Simulation summary

* F$_4$FeLi (Cmmm): PBE (remark: not the ground state) lowest optical phonon at the zone centre (negative if imaginary) 72.55 cm⁻¹
* CN$_2$NbTi$_2$ (Imm2): MACE-MPA-0 (machine-learned potential) lowest optical phonon at the zone centre (negative if imaginary) 149.4 cm⁻¹
* Cu$_3$InO$_2$ (R$\bar{3}$m): PBEsol lowest optical phonon at the zone centre (negative if imaginary) 74.84 cm⁻¹
* Co$_2$Ge$_2$Ni (P3m1): LDA lowest optical phonon at the zone centre (negative if imaginary) 98.65 cm⁻¹
* GeHfSi$_3$Ti (C2): PET-OMat-S (machine-learned potential) lowest optical phonon at the zone centre (negative if imaginary) 118.7 cm⁻¹
* AgFeAs (P4/nmm): MACE-MPA-0 (machine-learned potential) lowest optical phonon at the zone centre (negative if imaginary) 68.10 cm⁻¹
* Cd$_2$HgSTe$_2$ (Imm2): PBEsol lowest optical phonon at the zone centre (negative if imaginary) 22.68 cm⁻¹
* IrCoGeSi (P21): PBEsol lowest optical phonon at the zone centre (negative if imaginary) 84.08 cm⁻¹
* AlCuI$_4$ (C2/m): PBE+D3(BJ) lowest optical phonon at the zone centre (negative if imaginary) 30.46 cm⁻¹
* Si$_2$TiZr (Pmn2$_1$): PET-OMat-S (machine-learned potential) lowest optical phonon at the zone centre (negative if imaginary) 156.0 cm⁻¹
* Ru$_2$TaV (P4/mmm): PBEsol lowest optical phonon at the zone centre (negative if imaginary) 112.5 cm⁻¹
* 2H-PbI2 (P-3m1), sheet, 1 layer: CHGNet 0.3.0+D3(BJ) (machine-learned potential) lowest optical phonon at the zone centre (negative if imaginary) 32.18 cm⁻¹
* GeSiW (Ibam): MACE-MPA-0 (machine-learned potential) lowest optical phonon at the zone centre (negative if imaginary) 113.5 cm⁻¹
* Mg2CdZnO4 (P3m1): LDA lowest optical phonon at the zone centre (negative if imaginary) 54.04 cm⁻¹
* SrAg2AlSb (I4mm): LDA lowest optical phonon at the zone centre (negative if imaginary) 54.17 cm⁻¹
* AlGaTe$_2$ (P3m1): PET-MAD-S 1.6+D3(BJ) (machine-learned potential) lowest optical phonon at the zone centre (negative if imaginary) 12.24 cm⁻¹
* Al$_3$As$_4$In$_2$Sb (R3m): PBEsol lowest optical phonon at the zone centre (negative if imaginary) 32.51 cm⁻¹
* Pt2SSeTe2 (P3m1): PET-OMat-S (machine-learned potential) lowest optical phonon at the zone centre (negative if imaginary) 35.18 cm⁻¹
* CdMgO$_4$Zn$_2$ (Cm): PBEsol lowest optical phonon at the zone centre (negative if imaginary) 64.98 cm⁻¹
* CaMgC4 (Cm): PET-OMAD-S (machine-learned potential) lowest optical phonon at the zone centre (negative if imaginary) 97.96 cm⁻¹
* BiSbSc$_2$Se$_4$Te$_2$ (Cm): PET-OMat-S+D3(BJ) (machine-learned potential) lowest optical phonon at the zone centre (negative if imaginary) 45.99 cm⁻¹
* CoAgAl2 (P4/mmm): MACE-MPA-0 (machine-learned potential) lowest optical phonon at the zone centre (negative if imaginary) 83.70 cm⁻¹
* Se$_3$Te$_2$Zn$_5$ (Imm2): Stillinger-Weber (force field) lowest optical phonon at the zone centre (negative if imaginary) 62.65 cm⁻¹
* HfSe$_6$SnZr (P312): PBE+D3(BJ) lowest optical phonon at the zone centre (negative if imaginary) 38.66 cm⁻¹